First-principles data

With r2SCAN meta-GGA, we obtain for BiAuF₆ [No. 225] a density of 5.317 g/cm³, a mean distance to the nearest neighbour of 2.145 Å, a lattice constant a of 8.660 Å and a mean distance from the Bi site to its 6 nearest neighbours of 2.192 Å.